Computed values

Task: estimate the DFT-PBEsol result for a neutral S vacancy (site 2 of 2) in BaHf4S8 (R-3m) (26-atom cell, from the pure elements).
Answer: energy of formation 4.21 eV

Q: What does r2SCAN+D3(BJ) give for V_Te[0] in copper telluride Cu2Te (C2/m) (24-atom supercell, Te-rich conditions)?
A: The energy of formation is 2.06 eV.

Task: estimate the DFT-PBEsol result for Cu_i[0] in barium copper silicide BaCu2Si (Pmmn) (32-atom cell, chemical potentials of the pure elements).
Answer: energy of formation 1.35 eV

Task: estimate the DFT-r2SCAN result for V_Nb[0] in CaNb2Ir2 intermetallic (I4/mmm) (25-atom cell, chemical potentials of the pure elements).
Answer: energy of formation 2.50 eV

Task: estimate the DFT-PBEsol result for Ag_i[0] in Ba2MgAg3Zn4 intermetallic (P-4m2) (30-atom cell, chemical potentials of the pure elements).
Answer: energy of formation 0.61 eV

Q: What does r2SCAN+D4 give for Li_i[0] in AgCuAsO4 (I-4) (28-atom cell, chemical potentials of the pure elements) (remark: doubtful: it includes the strain energy of another functional's geometry)?
A: The energy of formation is -2.96 eV.

Task: estimate the WC result for V_Ga[0] (site 1 of 4) in Ga2NP (Cm) (32-atom cell, chemical potentials of the pure elements) (remark: doubtful: it includes the strain energy of another functional's geometry).
Answer: energy of formation 2.44 eV

Q: What does DFT-r2SCAN give for V_Mg[0] in MgLaScIn intermetallic (F-43m) (32-atom cell, chemical potentials of the pure elements)?
A: The energy of formation is 0.73 eV.

Q: What does r2SCAN+D3(BJ)-ATM give for N_i[0] in tantalum niobium vanadium nitride Ta2Nb2VN5 (P-6m2) (40-atom cell, chemical potentials of the pure elements)?
A: The energy of formation is 4.14 eV.

Task: estimate the rev-vdW-DF2 result for a neutral Te-on-S antisite (site 4 of 4) in WSTe (Cm) (24-atom cell, from the pure elements) (remark: doubtful: it includes the strain energy of another functional's geometry).
Answer: energy of formation 1.27 eV

Task: estimate the PET-OMAD-S+D3(BJ) (machine-learned potential) result for V_In[0] (site 3 of 5) in In5GaSe4S2 (P3m1) (36-atom cell, chemical potentials of the pure elements).
Answer: energy of formation 2.18 eV

Task: estimate the DFT-r2SCAN result for V_Ta[0] in ZrTa2Al4 intermetallic (I4/mmm) (28-atom cell, chemical potentials of the pure elements).
Answer: energy of formation 2.75 eV